the reaction HI* → H* + I* on Ir(111) precovered with 5.8 I per nm², 1.03 nm² cell / harmonic transition-state theory on rev-vdW-DF2 (remark: this method missed its lab check on clean surfaces' barriers; any barrier to entering the layer is left out) / log10 of the reaction probability per collision from the gas (300 °C, if the layer doesn't block it): 0.0
the reaction CH3OH* → CH3O* + H* on Ru(10-15) precovered with 1.2 dmpd per nm², 1.69 nm² cell, dmpd: 2,4-dimethylpentadienyl / harmonic transition-state theory on r2SCAN+rVV10//rev-vdW-DF2 (remark: the same calculation in rev-vdW-DF2 missed its lab check on clean surfaces' barriers; any barrier to entering the layer is left out) / log10 of the reaction probability per collision from the gas (300 °C, if the layer doesn't block it): 0.0
the reaction RhF6* → RhF5* + F* on Rh(111) precovered with 9.9 O per nm², 1.01 nm² cell / harmonic transition-state theory on optB88-vdW//rev-vdW-DF2 (remark: the same calculation in rev-vdW-DF2 missed its lab check on clean surfaces' barriers; the barrier may be too high, as the path starts above the reactants' lowest state; the layer rearranges into a higher form than its reference, and a lower one may exist; the search may have missed a lower arrangement of the layer; any barrier to entering the layer is left out; no saddle was found on the path; may be too fast, as any rise to the separated fragments isn't counted) / log10 of the reaction probability per collision from the gas (300 °C, if the layer doesn't block it): 0.0
decomposition of *HCOOH to *HCO and *OH on CO-modified Mo(110) (CO coverage 10.7 nm⁻²), 1.12 nm² surface supercell / harmonic transition-state theory on r2SCAN+rVV10//rev-vdW-DF2 (remark: the same calculation in rev-vdW-DF2 missed its lab check on clean surfaces' barriers; the barrier may be too high, as the path starts above the reactants' lowest state; any barrier to entering the layer is left out) / log10 of the reaction probability per collision from the gas (300 °C, if the layer doesn't block it): -2.9
reaction AlH3(N(CH3)3)* → AlH3* + N(CH3)3* on Al/Ni-terminated NiAl(110) precovered with 3.0 (EtCp) per nm², 1.64 nm² surface supercell / harmonic transition-state theory on rev-vdW-DF2 (remark: this method missed its lab check on clean surfaces' barriers; the layer rearranges into a higher form than its reference, and a lower one may exist; any barrier to entering the layer is left out; only an estimate, as no saddle converged; may be too fast, as any rise to the separated fragments isn't counted) / log10 of the reaction probability per collision from the gas (300 °C, if the layer doesn't block it): -2.6
surface reaction SiH3CH3* → SiH2CH3* + H* on the silicon-terminated (111) face of C54-phase TiSi2 at an initial C6H6 coverage of 1.7 per nm², 1.82 nm² surface supercell / harmonic transition-state theory on RPBE//rev-vdW-DF2 (remark: any barrier to entering the layer is left out) / log10 of the reaction probability per collision from the gas (300 °C, if the layer doesn't block it): -7.6
reaction Ru(Me-amd)2(CO)2* → Ru(Me-amd)(CO)2* + Me-amd* on Al-terminated RuAl(100) precovered with 22.3 Ru per nm², 1.61 nm² cell, Me-amd: N,N'-dimethylacetamidinate / harmonic transition-state theory on optB88-vdW//rev-vdW-DF2 (remark: the same calculation in rev-vdW-DF2 missed its lab check on clean surfaces' barriers; the surface itself rearranges; the layer rearranges into a higher form than its reference, and a lower one may exist; the search may have missed a lower arrangement of the layer; no saddle, as the path falls straight to the products; may be too fast, as any rise to the separated fragments isn't counted) / log10 of the reaction probability per collision from the gas (300 °C): 0.0
WCl5(a) → WCl4(a) + Cl(a) on Si-terminated t-WSi2(112) predosed to a coverage of 5.6 I atoms/nm², 1.24 nm² surface supercell / harmonic transition-state theory on rev-vdW-DF2 (remark: this method missed its lab check on clean surfaces' barriers; the layer has a lower arrangement that the search missed; the surface itself rearranges; the layer rearranges into a higher form than its reference, and a lower one may exist; may include a further rebuilding of the surface; any barrier to entering the layer is left out; may be too fast, as any rise to the separated fragments isn't counted) / log10 of the reaction probability per collision from the gas (300 °C, if the layer doesn't block it): -3.2
reaction Si3H8* → SiH3SiH2* + SiH3* on Co/Si-terminated CoSi(100) precovered with 8.5 Cl per nm², 1.17 nm² surface supercell / harmonic transition-state theory on r2SCAN+rVV10//rev-vdW-DF2 (remark: the same calculation in rev-vdW-DF2 missed its lab check on clean surfaces' barriers; the surface itself rearranges; the energy of spin polarization is rev-vdW-DF2's; no saddle, and the path may rise further; the slab's lower magnetic state isn't used) / log10 of the reaction probability per collision from the gas (300 °C, if the layer doesn't block it): -25.6
reaction ScCp3* → Sc(cyclo[CCHCHCHCH])Cp2* + H* on Al/Sc-terminated Al3Sc(111) precovered with 3.4 C2H5 per nm², 2.03 nm² surface supercell / harmonic transition-state theory on optB88-vdW//rev-vdW-DF2 (remark: the same calculation in rev-vdW-DF2 missed its lab check on clean surfaces' barriers; the surface itself rearranges; the layer rearranges into a higher form than its reference, and a lower one may exist; any barrier to entering the layer is left out; may be too fast, as any rise to the separated fragments isn't counted) / log10 of the reaction probability per collision from the gas (300 °C, if the layer doesn't block it): -2.9
reaction Si2H6* → SiH3SiH2* + H* on Si-terminated NiSi2(111) precovered with 7.8 CO per nm², 1.15 nm² surface supercell / harmonic transition-state theory on r2SCAN+rVV10//rev-vdW-DF2 (remark: the same calculation in rev-vdW-DF2 missed its lab check on clean surfaces' barriers; the layer has a lower arrangement that the search missed; the surface itself rearranges; counts from the reactant's rearranged layer; the top may be too high, as its layer is in a higher form than the reactant's; the layer is metastable; any barrier to entering the layer is left out; only an estimate, as no saddle converged) / log10 of the reaction probability per collision from the gas (300 °C, if the layer doesn't block it): -4.8
reaction Ni(dmap)2* → Ni(dmap)* + dmap* on Ni/Si-terminated NiSi(111) precovered with 2.6 N(CH3)2 per nm², 1.54 nm² cell, dmap: 1-dimethylamino-2-propoxide / harmonic transition-state theory on r2SCAN+rVV10//rev-vdW-DF2 (remark: the same calculation in rev-vdW-DF2 missed its lab check on clean surfaces' barriers; the layer rearranges into a higher form than its reference, and a lower one may exist; any barrier to entering the layer is left out; may be too fast, as any rise to the separated fragments isn't counted) / log10 of the reaction probability per collision from the gas (300 °C, if the layer doesn't block it): 0.0